Simulation summary

With r2SCAN meta-GGA, we obtain for CrMn2Si6 (space group C222) a largest spin moment within a sphere of 1.47 μB.

Calculations on Rb3ThCl7 (space group Cm) with r²SCAN+rVV10 yield an electrons per atom (filled shells, Rb 4p) of 6.0, a band centre from the valence band top (filled shells, Rb 4p) of -8.90 eV, an electrons per atom (filled shells, Th 6d) of 2.0, an electrons per atom (filled shells, Th 5f) of 0.6, a band centre from the valence band top (filled shells, Th 5f) of -1.42 eV and an electrons per atom (filled shells, Cl 3p) of 5.5.

With r²SCAN+rVV10, we obtain for Fr2LiPS4 (space group Fddd) a hole mass (along b) of 2.4 m_e, a hole mass (along a) of 2.5 m_e and a hole mass (along c) of 9.4 m_e.

Calculations on La2NiGe2 (space group C2/m) with r2SCAN meta-GGA yield a volume of 23.4 Å³/atom.